DFT results

isolated slab with 6 metal-atom layers built from bulk P21/c HfO2 in the (010) orientation, with 2 NH3 taken up on each face per 26 Å² cell; HSE06 on r²SCAN+rVV10 geometries (remark: not checked against measurements; sensitive to the arrangement of H; the k-mesh can miss a band edge); E_vac − E_CBM(bulk) averaged over both faces -0.29 eV
isolated slab with 6 metal-atom layers built from bulk P21/c Hf0.5Zr0.5O2 in the (001) orientation, Hf and Zr in alternate planes, with 1 × (O replaced by 2 F) on each face per 27 Å² cell; one-shot HSE06 on r²SCAN+rVV10 orbitals and geometries (remark: not checked against measurements; the k-mesh can miss a band edge); depth of the bulk conduction band minimum below the higher of the two surface vacuum levels 2.95 eV; electron affinity χ of the lower-E_vac face, referenced to the bulk conduction band minimum 2.87 eV
free-standing (001) slab of antipolar orthorhombic (Pbca) ZrO2 with 6 cation layers, indexed on a 10.1 × 5.3 × 5.1 Å cell, at -1.5% biaxial strain, bare; one-shot HSE06 on r²SCAN+rVV10 orbitals and geometries (remark: not checked against measurements; the k-mesh can miss a band edge); E_vac − E_CBM(bulk) averaged over both faces 2.35 eV
a free-standing (100) film of 6 cation layers cut from brookite (Pbca) TiO2, indexed on a 9.2 × 5.4 × 5.1 Å cell, with 4 H2O taken up on each face per 28 Å² cell; HSE06 on r²SCAN+rVV10 geometries (remark: not checked against measurements; some molecules are loosely bound and turn easily; sensitive to the arrangement of H; the k-mesh can miss a band edge); E_vac − E_CBM(bulk) averaged over both faces 3.52 eV